Simulation summary

Crystal, Space group, Method, Computed minimum vertical gap between the valence and conduction bands [eV], Crystallographic density Dx [g/cm³], Formation energy ΔEcp relative to the most competing phases [meV/atom]
Si14B4C17, R3m, HSE, 2.39, 3.04, 90